DFT results

With PBEsol, we obtain for a substitutional Hg impurity at the Zn site (site 3 of 3) in Zn3Mo2O9 in P2_1/m (1 out of 6) a unit-cell edge length a of 7.828 Å, a b-axis lattice constant of 7.250 Å, a cell parameter along the c axis of 8.336 Å, an average nearest-neighbor distance at the 5-coordinate dopant site of 2.243 Å and a relative change in mean atomic volume of 3.140 %.
With r²SCAN, we obtain for In substituting for Zn in CdZnS2 in I-4m2 (1 in 8) a unit-cell edge length a of 8.038 Å, a cell parameter along the c axis of 11.38 Å, an average nearest-neighbor distance at the 4-coordinate dopant site of 2.618 Å and a relative change in mean atomic volume of 2.580 %.
Calculations on VPt2Pd in P4/mmm with r²SCAN yield a unit-cell edge length a of 3.896 Å and a cell parameter along the c axis of 3.875 Å.
With r²SCAN, we obtain for Si substituting for In in InAl3N2P2 in Pm (1 in 4) a unit-cell edge length a of 5.822 Å, a b-axis lattice constant of 3.487 Å, a cell parameter along the c axis of 6.124 Å, an average nearest-neighbor distance at the 4-coordinate dopant site of 2.004 Å and a relative change in mean atomic volume of -2.398 %.
Calculations on a substitutional Fe impurity at the Hg site in montroydite (mercury oxide) (1 out of 16) with r2SCAN+rVV10 yield a unit-cell edge length a of 6.727 Å, a b-axis lattice constant of 5.319 Å, a cell parameter along the c axis of 3.501 Å, an average nearest-neighbor distance at the 2-coordinate dopant site of 1.864 Å and a relative change in mean atomic volume of -2.254 %.
Calculations on a substitutional As impurity at the P site in olivine-type cobalt(III) phosphate (with 12.5% arsenic) with HSE06 (remark: not the ground state) yield a unit-cell edge length a of 9.646 Å, a b-axis lattice constant of 5.899 Å, a cell parameter along the c axis of 4.839 Å, an average nearest-neighbor distance at the 4-coordinate dopant site of 1.680 Å and a relative change in mean atomic volume of 1.056 %.
With r²SCAN, we obtain for a substitutional Zn impurity at the As site in enargite Cu3AsS4 (1 out of 4) a unit-cell edge length a of 7.354 Å, a b-axis lattice constant of 6.389 Å, a cell parameter along the c axis of 6.148 Å, an average nearest-neighbor distance at the 4-coordinate dopant site of 2.301 Å and a relative change in mean atomic volume of -0.227 %.
With r²SCAN, we obtain for a substitutional Sn impurity at the In site (site 5 of 8) in ordered InP0.125As0.875 in Cm (1 out of 16) a unit-cell edge length a of 29.08 Å, a b-axis lattice constant of 4.325 Å, a cell parameter along the c axis of 7.475 Å, an average nearest-neighbor distance at the 4-coordinate dopant site of 2.675 Å and a relative change in mean atomic volume of 0.940 %.
With r²SCAN, we obtain for Zr2BiO2 in I4/mmm a unit-cell edge length a of 3.762 Å, a cell parameter along the c axis of 11.51 Å, a crystallographic density Dx of 8.633 g cm⁻³, a mean nearest-neighbour distance of 2.390 Å and an average nearest-neighbor distance around Bi (CN = 22) of 3.456 Å.
Calculations on BaPtTe in Cmcm with r²SCAN yield a unit-cell edge length a of 4.672 Å, a b-axis lattice constant of 8.078 Å, a cell parameter along the c axis of 9.288 Å, a crystallographic density Dx of 8.716 g cm⁻³, a mean nearest-neighbour distance of 2.980 Å and an average nearest-neighbor distance around Ba (CN = 12) of 3.557 Å.
With r²SCAN, we obtain for a substitutional Cd impurity at the Sn site (10-fold site) in Pt2Sn3 in P6_3/mmc (with 4.17% cadmium) a unit-cell edge length a of 4.355 Å, a cell parameter along the c axis of 13.11 Å, an average nearest-neighbor distance at the 10-coordinate dopant site of 3.044 Å and a relative change in mean atomic volume of -0.271 %.
With r²SCAN, we obtain for a substitutional Pb impurity at the Ag site in Pd5AgSi in P4/mmm (1 out of 4) a unit-cell edge length a of 3.965 Å, a cell parameter along the c axis of 6.938 Å, an average nearest-neighbor distance at the 12-coordinate dopant site of 2.866 Å and a relative change in mean atomic volume of 1.229 %.
Calculations on Ca4O3F2 in C2/m with HSE06 yield a unit-cell edge length a of 11.40 Å, a b-axis lattice constant of 3.375 Å, a cell parameter along the c axis of 8.607 Å, a crystallographic density Dx of 2.958 g cm⁻³, a mean nearest-neighbour distance of 2.318 Å and a β (conventional cell) of 123.4 deg.
Calculations on a substitutional Sb impurity at the In site (11-fold site) in Pd2In3 in P-3m1 (1 out of 18) with r²SCAN yield a unit-cell edge length a of 4.566 Å, a cell parameter along the c axis of 5.558 Å, an average nearest-neighbor distance at the 11-coordinate dopant site of 3.049 Å and a relative change in mean atomic volume of 0.579 %.
Calculations on CaLa2Cu3 in P4/mmm with r²SCAN yield a unit-cell edge length a of 3.605 Å, a cell parameter along the c axis of 10.92 Å, a crystallographic density Dx of 5.951 g cm⁻³, a mean nearest-neighbour distance of 3.110 Å and a shortest interatomic contact of 3.087 Å.
Calculations on Hg2Mg2S3Te in P4mm with r²SCAN yield a unit-cell edge length a of 3.781 Å, a cell parameter along the c axis of 12.71 Å, a crystallographic density Dx of 6.155 g cm⁻³, a mean nearest-neighbour distance of 2.599 Å and an average nearest-neighbor distance around Hg (CN = 4) of 2.751 Å.
Calculations on a substitutional Si impurity at the Ga site (next to 3 As and 1 P) in Ga3Al3P2As4 in Pmm2 (1 out of 6) with r²SCAN yield a unit-cell edge length a of 3.967 Å, a b-axis lattice constant of 11.92 Å, a cell parameter along the c axis of 5.541 Å, an average nearest-neighbor distance at the 4-coordinate dopant site of 2.368 Å and a relative change in mean atomic volume of -0.609 %.
Calculations on Te substituting for P in CdSiP2 in I-42d (1 in 16) with r²SCAN yield a unit-cell edge length a of 5.752 Å, a cell parameter along the c axis of 10.49 Å, an average nearest-neighbor distance at the 4-coordinate dopant site of 2.734 Å and a relative change in mean atomic volume of 2.146 %.
Calculations on Ti2PdSi2 in C2/m with r²SCAN yield a unit-cell edge length a of 9.920 Å, a b-axis lattice constant of 3.800 Å and a cell parameter along the c axis of 9.043 Å.
Calculations on MgCuP in F-43m with r²SCAN yield a unit-cell edge length a of 5.792 Å.
Calculations on a substitutional Ta impurity at the Zr site (site 2 of 2) in Zr2WMoS8 in Pm (1 out of 8) with r2SCAN+D3(BJ) yield a unit-cell edge length a of 5.865 Å, a b-axis lattice constant of 3.324 Å, a cell parameter along the c axis of 12.28 Å, an average nearest-neighbor distance at the 6-coordinate dopant site of 2.465 Å and a relative change in mean atomic volume of -0.742 %.
With r²SCAN, we obtain for Ga substituting for Cd (next to 4 S) in Mg2Cd3S4Te in I-4m2 (1 in 15) a unit-cell edge length a of 4.223 Å, a cell parameter along the c axis of 29.07 Å, an average nearest-neighbor distance at the 4-coordinate dopant site of 2.374 Å and a relative change in mean atomic volume of -0.142 %.
With HSE06, we obtain for Ga substituting for In in chalcopyrite CuInS2 in I-42d (10% Ga) a unit-cell edge length a of 5.531 Å, a cell parameter along the c axis of 11.13 Å, an average nearest-neighbor distance at the 4-coordinate dopant site of 2.311 Å and a relative change in mean atomic volume of -1.221 %.
With r²SCAN, we obtain for Ga substituting for Zn (14-fold site) in Rh3NiZn4 in P4/mmm (6.25% Ga) a unit-cell edge length a of 2.968 Å, a cell parameter along the c axis of 11.71 Å, an average nearest-neighbor distance at the 14-coordinate dopant site of 2.696 Å and a relative change in mean atomic volume of 0.126 %.